Simulation summary

hybrid DFT (HSE06) predicts that a N self-interstitial (N_i) in gallium(III) nitride (GaN) (charge +1, spin 1, about Cs symmetry, nucleus: Ga with 4 N at 1.92 to 1.95 Å, 4.56 Å from the atom with the most spin, mean of 2 alike) (remark: the isotropic part lacks core polarization) has a smallest-magnitude principal value of the ⁶⁹Ga hyperfine tensor of 4.47 MHz, a middle principal value of A(⁶⁹Ga) by magnitude of 4.66 MHz and a ⁶⁹Ga principal hyperfine coupling constant (largest in magnitude) of 7.17 MHz.